First-principles data

1. Mg3Sc12Zr (P4/mmm), Hf substituting for Sc (site 2 of 5), 1 in 24: r2SCAN substitution energy 0.02 eV
2. In5Al2Sb7 (Cm), B substituting for Al (site 1 of 2), 1 in 6: PBEsol substitution energy 2.23 eV
3. tantalum pentoxide (No. 65), vanadium dopant on a tantalum site, 1-in-8 replacement: HSE06 substitution energy 2.59 eV
4. MgCu2SiS2Se2 (Fmm2), Ga substituting for Si, 1 in 4: r2SCAN+SOC (remark: doubtful: it includes the strain energy of another functional's geometry) substitution energy -0.04 eV
5. Cd2Zn2S3Se (Amm2), Hg substituting for Zn, 1 in 8: PBEsol substitution energy 1.17 eV
6. BaTiAs2O8 (No. 12), germanium dopant on an arsenic site, 1-in-8 replacement: PBEsol (remark: doubtful: two programs disagree under PBEsol) substitution energy 1.16 eV
7. SnZrCl6 (No. 148), aluminum dopant on a tin site, 1-in-4 replacement: PBEsol (remark: doubtful) substitution energy -0.49 eV
8. ferroelectric lithium niobate, silicon dopant on a lithium site, 1-in-8 replacement: HSE06 (remark: doubtful: it includes the strain energy of another functional's geometry) substitution energy 3.09 eV
9. Mg2Mo3O8 (No. 186), copper dopant on a magnesium site (6-fold site), 1-in-4 replacement: r2SCAN (remark: doubtful: a label or description may not fit the structure that was computed) substitution energy 5.28 eV
10. cubic dititanium carbide, arsenic dopant on a titanium site, 1-in-32 replacement: r2SCAN substitution energy 3.06 eV
11. GeSi3C3Sn (No. 1), arsenic dopant on a carbon site (site 6 of 6), 1-in-12 replacement: HSE06 substitution energy 0.59 eV
12. Ti3Hf2C2N3 (No. 166), tungsten dopant on a hafnium site, 1-in-8 replacement: r2SCAN (remark: doubtful) substitution energy 2.78 eV
13. α-titanium(III) oxide, niobium dopant on a titanium site, 1-in-16 replacement: r2SCAN substitution energy 2.28 eV
14. ordered CoGe0.5Si0.5 (No. 146), zinc dopant on a germanium site (site 2 of 2), 1-in-8 replacement: MACE-MPA-0 (machine-learned potential) substitution energy 0.10 eV
15. SnMoS2Se2 (No. 1), phosphorus dopant on a sulfur site (site 1 of 4), 1-in-12 replacement: rVV10 substitution energy 0.56 eV
16. L10 AuCu, germanium dopant on a gold site, 1-in-16 replacement: r2SCAN substitution energy 0.45 eV
17. Ag4TiTe4 (No. 121), antimony dopant on a titanium site, 1-in-4 replacement: PET-MAD-S 1.6 (machine-learned potential) substitution energy 3.38 eV
18. ScRhNiZn (No. 216), palladium dopant on a nickel site, 1-in-8 replacement: HSE06 substitution energy -1.01 eV
19. In3Ga2AsSb4 (No. 5), silicon dopant on a gallium site (site 2 of 2), 1-in-6 replacement: MACE-MPA-0 (machine-learned potential) substitution energy 0.97 eV
20. Ta2Nb7 (No. 12), tungsten dopant on a niobium site (site 1 of 4), 1-in-28 replacement: HSE06 substitution energy -0.07 eV
21. Ca2InGaN2 (No. 99), yttrium dopant on a calcium site (site 1 of 2), 1-in-8 replacement: rev-vdW-DF2 (remark: doubtful: it includes the strain energy of another functional's geometry) substitution energy -1.60 eV
22. Sr2PtNiO6 (No. 148), palladium dopant on a nickel site, 1-in-4 replacement: WC substitution energy 0.83 eV
23. Ba2Ag (No. 157), cadmium dopant on a silver site (site 1 of 2), 1-in-9 replacement: PBEsol substitution energy -0.13 eV
24. ε-FeSi-type nickel monosilicide, tin dopant on a silicon site, 1-in-16 replacement: LDA (remark: doubtful: it includes the strain energy of another functional's geometry) substitution energy 1.56 eV
25. Ca2Ag4Zn3Al (No. 21), gallium dopant on a zinc site (8-fold site), 1-in-9 replacement: PBEsol substitution energy -0.31 eV
26. tantalum disilicide (No. 153), iridium dopant on a tantalum site, 1-in-9 replacement: optB86b-vdW (remark: doubtful: it includes the strain energy of another functional's geometry) substitution energy 1.33 eV
27. tungsten diarsenide (No. 12), antimony dopant on an arsenic site (8-fold site), 1-in-24 replacement: HSE06 (remark: doubtful: it includes the strain energy of another functional's geometry) substitution energy 0.71 eV
28. YIr4B4 (No. 86), sulfur dopant on a boron site, 1-in-16 replacement: SCAN+rVV10 (remark: doubtful: it includes the strain energy of another functional's geometry) substitution energy 1.16 eV
29. Cu3N (Pm-3m), Rh substituting for Cu, 1 in 24: PET-OMat-S (machine-learned potential) substitution energy 0.97 eV
30. MgBiO3 (R3), Lu substituting for Mg (site 2 of 2), 1 in 8: r2SCAN substitution energy -2.38 eV
31. WC-type niobium nitride, yttrium dopant on a niobium site, 1-in-18 replacement: PBEsol substitution energy 1.23 eV
32. NiAl7 (No. 225), copper dopant on a nickel site, 1-in-4 replacement: LDA substitution energy 0.50 eV